Task: estimate the DFT-PBEsol result for the band of the O-H stretch of OH bonded to two Zr (4 modes per cell) on hydroxylated (001) surface of monoclinic ZrO2 with 7.5 bridging OH groups per nm² (1.1 nm² surface cell).
Answer: average length of the bonds undergoing the stretching vibration 0.972 Å